formula  space group  method  result
C10H17  P-1, #2  the Bethe-Salpeter equation (on r²SCAN's bands)  E_b^BSE (lowest singlet exciton) 1.042 eV; E(S_1) − E(T_1) 2051.7 meV; E(first non-dark singlet) − E(S_1) 109 meV
Li5RhIr4  P-6m2  r²SCAN+rVV10  spin polarization of the current (negative for minority spin) 4 %; rms Fermi velocity 6.69 10⁵ m/s; lowest Drude plasma frequency in any crystal direction 0.10 eV; resistivity–mean free path product 8.0 10⁻¹⁶ Ω m²; ρλ figure of merit along the optimum axis 5.4 10⁻¹⁶ Ω m²; ω_p (maximum over directions) 8.78 eV